Computed values

rev-vdW-DF2//r2SCAN+rVV10 gives the reaction [C4H10O2Si]H* + MoCl5 → [C4H10O2Si]MoCl4* + HCl at a full inhibitor layer of butyltrihydroxysilane (bound by Si(nBu)(OH)3 + H* → SiC4H11O2* + H2O; 2.8 per nm²) on amorphous SiO2 with 4.1 OH per nm² (1.45 nm² cell) (remark: not checked against measurements; an unconfirmed saddle; one patch of a glass that a learned potential made; the slab has a lower form) an ETS relative to the separated reactants of 0.04 eV and an activation energy Ea referenced to the adsorbed state of 0.95 eV.